DFT results

We ran r²SCAN on CoNiAs$_{2}$ (Pmma) and found that its magnetization M is 0.00 Bohr magnetons per atom.
When ThNiGe (P4/nmm) is calculated with r²SCAN (remark: the magnetic order is undecided), the magnetization M is 0.11 Bohr magnetons per atom.